- LiSe6Te2Tl3 [C2/m, #12]: r²SCAN+rVV10 mean Li Bader volume 4.0 Å^3, mean Tl Bader volume 28.9 Å^3, mean Te Bader volume 22.9 Å^3, mean Se Bader volume 30.8 Å^3
- Al2Ir [Cmcm, #63]: r²SCAN mean Ir Bader volume 33.2 Å^3, mean Al Bader volume 6.0 Å^3
- Cs5OCl2F [Cmc21]: r²SCAN+rVV10 mean Cs Bader volume 38.3 Å^3, mean O Bader volume 20.5 Å^3, mean Cl Bader volume 37.3 Å^3, mean F Bader volume 19.3 Å^3
- GeO6PdRh [P42nm, #102]: r²SCAN mean Pd Bader volume 10.7 Å^3, mean Rh Bader volume 10.6 Å^3, mean Ge Bader volume 6.2 Å^3, mean O Bader volume 10.6 Å^3